{"formula": "bare Ru(0001) slab", "case": "bis(ethylcyclopentadienyl)ruthenium adsorbed on a full inhibitor layer of benzoic acid (bound by PhCOOH → C7H5O2* + ½ H2; 1.9 per nm²), 1.57 nm² surface unit cell", "xc": "r²SCAN+rVV10", "shortest distance from the molecule's H to an inhibitor's O [Å]": 2.28, "height of the precursor's Ru above the undisturbed layer's top heavy atom [Å]": 4.1, "net Bader charge of the adsorbed molecule [e]": 0.02}
{"formula": "amorphous Al2O3 with 7.2 OH per nm²", "case": "tetrakis(dimethylamido)molybdenum adsorbed on a full inhibitor layer of acetic acid (bound by AcOH + OH* → C2H3O2* + H2O; 5.4 per nm²), 1.11 nm² cell", "xc": "r²SCAN+rVV10", "remark": "one patch of a glass that a learned potential made; the reference layer relaxed to a lower form; the slab has a lower form", "shortest distance from the molecule's H to an inhibitor's O [Å]": 2.49, "height of the precursor's Mo above the undisturbed layer's top heavy atom [Å]": 3.3, "net Bader charge of the adsorbed molecule [e]": 0.01}